Calculated properties

## BeGeAs2 (I-42d, no. 122)
PBEsol results
lowest optical phonon at the zone centre (negative if imaginary): 95.21 cm⁻¹
mean lattice thermal conductivity at 300 K: 40.63 W/(m K)
lattice thermal conductivity across the c axis at 300 K: 40.58 W/(m K)
lattice thermal conductivity along the c axis at 300 K: 40.74 W/(m K)
mean lattice thermal conductivity at 300 K with a single isotope of each element: 42.49 W/(m K)

## MgCd2Sn2Te5 (I-4m2)
PBEsol results
lowest optical phonon at the zone centre (negative if imaginary): -30.66 cm⁻¹

## α-iron disilicide
LDA results
lowest optical phonon at the zone centre (negative if imaginary): 232.6 cm⁻¹

## Ac4Se3STe2 (Cm, no. 8)
PBEsol results
lowest optical phonon at the zone centre (negative if imaginary): 38.96 cm⁻¹

## HfSn2GeO8 (Cmm2, no. 35)
r2SCAN results
lowest optical phonon at the zone centre (negative if imaginary): 98.66 cm⁻¹
mean electronic relative permittivity: 4.191
long-wavelength refractive index (mean over directions): 2.047

## yttrium gallium selenide (Y3GaSe2) (Immm, no. 71)
PBEsol results
lowest optical phonon at the zone centre (negative if imaginary): 87.96 cm⁻¹

## ZrSi2-type hafnium digermanide, (010) plane strained biaxially by -1.5%
PBEsol results
lowest optical phonon at the zone centre (negative if imaginary): 82.65 cm⁻¹

## lanthanum scandium sulfide (LaSc3S4) (Pm-3m, no. 221), (001) plane strained biaxially by +1.5%
MACE-MPA-0 (machine-learned potential) results
lowest optical phonon at the zone centre (negative if imaginary): 35.59 cm⁻¹

## cesium lithium cadmium fluoride (CsLiCdF6) (P312, no. 149)
PBEsol results
lowest optical phonon at the zone centre (negative if imaginary): 53.23 cm⁻¹

## MgTe (F-43m), +0.8% biaxial strain in the (001) plane
r2SCAN results
lowest optical phonon at the zone centre (negative if imaginary): 235.1 cm⁻¹
mean lattice thermal conductivity at 300 K: 19.39 W/(m K)
lattice thermal conductivity across the c axis at 300 K: 19.20 W/(m K)
lattice thermal conductivity along the c axis at 300 K: 19.76 W/(m K)
mean lattice thermal conductivity at 300 K with a single isotope of each element: 20.65 W/(m K)

## CdBe3SeTe3 (R3m, no. 160), at a pressure of 2 GPa
PBEsol results
lowest optical phonon at the zone centre (negative if imaginary): 35.71 cm⁻¹
mean electronic relative permittivity: 7.585
long-wavelength refractive index (mean over directions): 2.754
birefringence (extraordinary less ordinary index): 0.078

## Heusler TaCo2Al, (001) plane strained biaxially by -0.75%
PBEsol results
lowest optical phonon at the zone centre (negative if imaginary): 198.6 cm⁻¹

## Rh10SnPb intermetallic (C2/m, no. 12), [100] axis strained by +2%, remaining dimensions unchanged
r2SCAN results
lowest optical phonon at the zone centre (negative if imaginary): 72.84 cm⁻¹

## IrCu2Zn intermetallic (I4/mmm, no. 139)
PBEsol results
lowest optical phonon at the zone centre (negative if imaginary): 134.2 cm⁻¹
resistivity from phonons at 300 K (in the basal plane): 10.43 μΩ cm
resistivity from phonons at 300 K (along c): 11.79 μΩ cm
electron-phonon coupling constant λ: 0.203
electrons' mean free path at 300 K: 10.41 nm

## Ta2NbRu intermetallic (P4/mmm, no. 123)
PBEsol results
lowest optical phonon at the zone centre (negative if imaginary): 121.3 cm⁻¹

## rhombohedral elemental selenium (R-3, no. 148), at a pressure of 6 GPa
r2SCAN+D3(BJ) results
lowest optical phonon at the zone centre (negative if imaginary): 99.42 cm⁻¹